Calculated properties

LAK on r2SCAN geometries predicts that a Ga atom (bonded to 4 O; 3.52 Å from the defect) at an O vacancy (charge +2; the missing O was bonded to 1 In and 2 Ga; nearest metals Ga at 1.9 Å, Ga at 2.0 Å, In at 2.4 Å, Ga at 3.3 Å and Ga at 3.5 Å) in low-density amorphous structure of InGaZnO<sub>4</sub> at 4.75 grams per cubic centimetre (remark: such values missed their lab check; a learned potential made the glass) has a quadrupole coupling C_Q of ⁷¹Ga of -35.3 MHz.